WTiSe4, nanosheet by PBE -> density of states within about 0.2 eV of the Fermi level 0.527 states/eV per atom
Fe4Co3Ni [P4/mmm], +1.5% uniaxial strain along [110] by PW91 -> density of states within about 0.2 eV of the Fermi level 1.039 states/eV per atom, spin polarisation near the Fermi level -71.39 %, largest spin moment on one atom 2.762 μB
Bi4S3Te3 [Immm] by LDA -> density of states within about 0.2 eV of the Fermi level 0.627 states/eV per atom
Hf2V [P-3m1, No. 164] by PBE -> density of states within about 0.2 eV of the Fermi level 1.024 states/eV per atom
FeCoPdMn [Pmmm] by PBEsol (remark: doubtful) -> density of states within about 0.2 eV of the Fermi level 0.833 states/eV per atom
Ti2TaVC4 [C2/m, No. 12] by PW91 -> density of states within about 0.2 eV of the Fermi level 0.373 states/eV per atom
FeCo5 [Cm, No. 8], +5.4% shear strain between [001] and [010] by PBEsol -> density of states within about 0.2 eV of the Fermi level 0.950 states/eV per atom, spin polarisation near the Fermi level -53.48 %, largest spin moment on one atom 2.411 μB, energy relative to the unstrained cell 8.084 meV/atom, shear stress 4.454 GPa
L12 NbRu3 [Pm-3m, No. 221] by PBE -> density of states within about 0.2 eV of the Fermi level 1.164 states/eV per atom, mean Fermi velocity 4.618 10⁵ m/s, shear modulus (Hill average) 131.3 GPa, Young's modulus (Hill average) 339.4 GPa, elastic constant C11 389.7 GPa, elastic constant C12 213.2 GPa
C15 NbCo2 [Fd-3m] by PBEsol -> density of states within about 0.2 eV of the Fermi level 1.651 states/eV per atom, largest spin moment on one atom 0.013 μB
MnFe3 [P-6m2] by PBEsol -> density of states within about 0.2 eV of the Fermi level 1.209 states/eV per atom, mean Fermi velocity 3.189 10⁵ m/s
NiCu3 [Cmmm, No. 65], at 3 GPa by WC -> density of states within about 0.2 eV of the Fermi level 0.505 states/eV per atom, mean Fermi velocity 5.506 10⁵ m/s
Cd2PtZn [P4/mmm, No. 123] by PBE -> density of states within about 0.2 eV of the Fermi level 0.341 states/eV per atom, mean Fermi velocity 9.736 10⁵ m/s
W6Ag [Fmmm, No. 69], +0.8% biaxial strain in the (100) plane by PBE -> density of states within about 0.2 eV of the Fermi level 0.543 states/eV per atom, mean in-plane stress, positive in tension 3.129 GPa
MnO [C2/m] by LDA -> density of states within about 0.2 eV of the Fermi level 0.574 states/eV per atom, spin polarisation near the Fermi level 56.75 %, largest spin moment on one atom 3.281 μB; vs experiment: MnO (Fm-3m): ordered moment = 4.79 μB (for Mn)
LaCu2 [P6/mmm, No. 191] by r2SCAN -> density of states within about 0.2 eV of the Fermi level 0.586 states/eV per atom, mean Fermi velocity 5.677 10⁵ m/s
ZrMoN2 [P-6m2] by vdW-DF-cx -> density of states within about 0.2 eV of the Fermi level 0.399 states/eV per atom, mean Fermi velocity 4.471 10⁵ m/s
ReRu4Ir3 [P3m1] by PBE -> density of states within about 0.2 eV of the Fermi level 0.744 states/eV per atom
CsCl-type CdAg by LDA -> density of states within about 0.2 eV of the Fermi level 0.243 states/eV per atom, mean Fermi velocity 14.78 10⁵ m/s, shear modulus (Hill average) 22.09 GPa, Young's modulus (Hill average) 62.24 GPa, elastic constant C11 116.6 GPa, elastic constant C12 112.3 GPa
IrPtNi2Si4 [Pm, No. 6], +2% biaxial strain in the (100) plane by r2SCAN -> density of states within about 0.2 eV of the Fermi level 0.290 states/eV per atom
Sn4C3Ge [R3m, No. 160], +2.4% biaxial strain in the (0001) plane by WC -> density of states within about 0.2 eV of the Fermi level 0.148 states/eV per atom
CoNi3Si4 [Pm, No. 6], +2% biaxial strain in the (100) plane by PBEsol -> density of states within about 0.2 eV of the Fermi level 0.282 states/eV per atom, energy relative to the unstrained cell 6.755 meV/atom, mean in-plane stress, positive in tension 4.843 GPa
Zr2NbO6 [P-3m1, No. 164] by revPBE -> density of states within about 0.2 eV of the Fermi level 0.659 states/eV per atom
ThPb [I4_1/amd, No. 141] by r2SCAN -> density of states within about 0.2 eV of the Fermi level 0.893 states/eV per atom, mean Fermi velocity 4.057 10⁵ m/s
HfIn [Pm-3m, No. 221] by PBEsol -> density of states within about 0.2 eV of the Fermi level 1.258 states/eV per atom, mean Fermi velocity 3.782 10⁵ m/s